wurtzite InSb [P63mc] by PET-MAD-S 1.6 (machine-learned potential) => energy relative to the zinc blende structure 10.95 meV/atom